DFT results

According to r2SCAN+rVV10, the 16-formula-unit anatase TiO2 cell containing 1 Bi_Ti and 1 F_O (relaxed to zero stress, lowest-energy configuration sampled, SG P1) (remark: not checked against measurements; functionals give different space groups) has a normalised weight w_O at the valence band edge of 0.65, a normalised weight w_Bi at the valence band edge of 0.24, a normalised weight w_Ti at the valence band edge of 0.10 and a proportion of the conduction band edge derived from titanium states of 0.98.

According to r2SCAN+rVV10, rock-salt MgO with 2 Nb and 6 Li on Mg sites in a 16-formula-unit supercell (lowest arrangement found, stress-free, space group Fmmm) (remark: not checked against measurements) has a normalised weight w_O at the valence band edge of 0.96, a proportion of the conduction band edge derived from niobium states of 0.71 and a proportion of the conduction band edge derived from oxygen states of 0.27.

At the r2SCAN+rVV10 level, the perovskite compound LaLuO3 ((110)-oriented film under +2% biaxial strain, Pnma phase) (remark: not checked against measurements; 4f levels left out) shows a normalised weight w_O at the valence band edge of 0.88, a normalised weight w_Lu at the valence band edge of 0.07, a normalised weight w_La at the valence band edge of 0.05, a proportion of the conduction band edge derived from lanthanum states of 0.72 and a proportion of the conduction band edge derived from lutetium states of 0.25.

According to r2SCAN+rVV10, perovskite BaZrO3 with 1 Y and 1 Ta both substituting for Zr per 8 formula units (lowest-energy configuration found, relaxed to zero stress, space group P4/m) (remark: not checked against measurements) has a normalised weight w_O at the valence band edge of 0.85, a normalised weight w_Y at the valence band edge of 0.11, a proportion of the conduction band edge derived from zirconium states of 0.55, a proportion of the conduction band edge derived from tantalum states of 0.37 and a proportion of the conduction band edge derived from oxygen states of 0.05.